Task: estimate the r2SCAN result for the Ga2O3/Si3Ge insulator-semiconductor interface (remark: a learned potential made the glass; this method failed its lab check).
Answer: ρ (insulator) 4.987 g cm⁻³ and gate dielectric optical permittivity ε_opt 3.396

Q: What does r2SCAN give for amorphous Hf0.5Y0.5O1.07N0.46 on 4H-SiC (remark: a learned potential made the glass)?
A: The ρ (insulator) is 7.168 g cm⁻³ and the gate dielectric optical permittivity ε_opt is 4.682.

Task: estimate the r2SCAN result for amorphous Si0.7Ti0.3O2 on GaN (remark: a learned potential made the glass).
Answer: ρ (insulator) 2.359 g cm⁻³ and gate dielectric optical permittivity ε_opt 2.533

Task: estimate the r2SCAN result for the Ga0.5Si0.5O1.27N0.32/4H-SiC insulator-semiconductor interface (remark: a learned potential made the glass).
Answer: ρ (insulator) 3.398 g cm⁻³ and gate dielectric optical permittivity ε_opt 2.878

Q: What does r2SCAN give for the Zr0.6Ga0.4O1.1N0.47/4H-SiC insulator-semiconductor interface (remark: a learned potential made the glass)?
A: The ρ (insulator) is 5.188 g cm⁻³ and the gate dielectric optical permittivity ε_opt is 4.954.

Q: What does r2SCAN give for the Si2Sm2O7/GaN insulator-semiconductor interface (remark: a learned potential made the glass)?
A: The ρ (insulator) is 4.816 g cm⁻³ and the gate dielectric optical permittivity ε_opt is 2.990.

Q: What does r2SCAN give for the AlInO3/GaN insulator-semiconductor interface (remark: a learned potential made the glass)?
A: The ρ (insulator) is 4.915 g cm⁻³ and the gate dielectric optical permittivity ε_opt is 3.433.

Task: estimate the r2SCAN result for the Mg0.9Ge0.1O1.1/4H-SiC insulator-semiconductor interface (remark: a learned potential made the glass).
Answer: ρ (insulator) 3.150 g cm⁻³ and gate dielectric optical permittivity ε_opt 2.889